DFT results

MnVSe3 (space group P2_1/m, monoclinic), +2.25% biaxial strain in the (001) plane by rVV10 → average DOS within approximately ±0.2 eV of the Fermi level 0.552 states/eV per atom, maximum spin magnetic moment on a single atom 3.103 μB, strain energy 4.256 meV per atom, average of the two in-plane principal stresses (tension taken as positive) 1.494 GPa
Ag5Zn3 (space group P4/mmm, tetragonal) by r²SCAN → average DOS within approximately ±0.2 eV of the Fermi level 0.246 states/eV per atom
Au5Sn (space group R32, rhombohedral), +1.5% biaxial strain in the (0001) plane by r²SCAN (remark: doubtful: the k-mesh, or the interpolation on it, may be too coarse) → average DOS within approximately ±0.2 eV of the Fermi level 0.293 states/eV per atom, strain energy 3.310 meV per atom
HgGe2SnS4 (space group Cmmm, orthorhombic) by HSE → average DOS within approximately ±0.2 eV of the Fermi level 0.078 states/eV per atom
Cs2NbBr2I4 (space group I4/mmm, tetragonal) by rSCAN → average DOS within approximately ±0.2 eV of the Fermi level 1.099 states/eV per atom
Au2NiSn (space group P4/mmm, tetragonal) by GGA-PBEsol → average DOS within approximately ±0.2 eV of the Fermi level 0.646 states/eV per atom, average Fermi velocity 5.107 10⁵ m/s, G_VRH 24.21 GPa, VRH Young's modulus 68.90 GPa, elastic constant C11 178.5 GPa, elastic constant C12 141.5 GPa
CoWP2 (space group P63/mmc) by r²SCAN → average DOS within approximately ±0.2 eV of the Fermi level 0.463 states/eV per atom
VPd3 (space group Pm-3m, cubic), +4.5% uniaxial strain along [001], other dimensions held by GGA-PBEsol → average DOS within approximately ±0.2 eV of the Fermi level 1.217 states/eV per atom, spin polarization P close to the Fermi level 87.01 %, maximum spin magnetic moment on a single atom 1.367 μB, strain energy 24.38 meV per atom, uniaxial normal stress (compression negative) 11.74 GPa
WPt3 (space group R-3m) by optB88-vdW → average DOS within approximately ±0.2 eV of the Fermi level 0.805 states/eV per atom
V2SiAs2S2 (space group P-6m2, hexagonal) by GGA-PBEsol → average DOS within approximately ±0.2 eV of the Fermi level 0.602 states/eV per atom
Ti2Ag (space group I4/mmm, tetragonal), +1.5% uniaxial strain along [100] by r²SCAN → average DOS within approximately ±0.2 eV of the Fermi level 0.525 states/eV per atom, average Fermi velocity 3.944 10⁵ m/s, strain energy 1.191 meV per atom, uniaxial normal stress (compression negative) 1.807 GPa
2H-TaS2 (space group P63/mmc), -1.2% uniaxial strain along [1-100] by OFR2 → average DOS within approximately ±0.2 eV of the Fermi level 0.778 states/eV per atom
MnFe2MgN (space group P4/mmm, tetragonal), +2% biaxial strain in the (001) plane, other dimensions held by SOGGA → average DOS within approximately ±0.2 eV of the Fermi level 0.825 states/eV per atom, spin polarization P close to the Fermi level -36.71 %, maximum spin magnetic moment on a single atom 1.626 μB, MAE (positive for easy axis) -0.024 meV per atom, magnetocrystalline anisotropy constant K (K > 0 for an easy axis) -0.345 MJ/m³, local orbital moment on the most magnetic species 0.034 μB
Zr3PbC (space group Cmcm), +0.8% biaxial strain in the (010) plane by GGA-PBEsol → average DOS within approximately ±0.2 eV of the Fermi level 0.502 states/eV per atom, strain energy 1.466 meV per atom, average of the two in-plane principal stresses (tension taken as positive) 1.520 GPa
Ni2Cu3Pt3Al2 (space group Pm), on the lattice of Ni2Cu3Ag3Al2 by GGA-PBEsol → average DOS within approximately ±0.2 eV of the Fermi level 0.800 states/eV per atom, spin polarization P close to the Fermi level -33.57 %, maximum spin magnetic moment on a single atom 0.405 μB
BiTiF6 (space group R-3, rhombohedral), +1.5% uniaxial strain along [0001], other dimensions held by r²SCAN → average DOS within approximately ±0.2 eV of the Fermi level 0.656 states/eV per atom, spin polarization P close to the Fermi level 100 %, maximum spin magnetic moment on a single atom 0.899 μB, strain energy 0.122 meV per atom, uniaxial normal stress (compression negative) 0.846 GPa